Simulation summary

Calculations on RuIr3O8 (space group Immm) (-3% biaxial strain in the (100) plane) with DFT (r2SCAN) yield a volume of 10 Å³ per atom.

With DFT-PBEsol, we obtain for Ni4Zr3Ge4 (space group Immm) (-1.2% (001) biaxial strain) a volume of 14 Å³ per atom.